DFT results

Q: What does r2SCAN give for the point defect Ag(Rh) (q = 0) in Mg4Rh2Ag3 intermetallic (space group P-3m1) (36-atom simulation cell)?
A: The average outward displacement of the defect's nearest neighbors is 0.042 Å and the maximum host-atom displacement is 0.110 Å.

Q: What does HSE06 give for a (110) film of Mg3Ir2Ag intermetallic (approximately 11 Å thick, indexed in the unit cell of the ordered structure)?
A: The calculated E_gap is 0.00 eV.